DFT results

monoclinic Mg5VO6 (No. 12) | r2SCAN+U (on a learned potential's structures, which DFT didn't relax again where its forces were small, with any size correction from that potential's own relaxations) | migration barrier for interstitial Cu along the easiest path 0.152 eV